Ag2SnS2Te (space group Cmc21), +1% uniaxial strain along [100]
functional: AM05
average volume per atom: 26.8 Å3/atom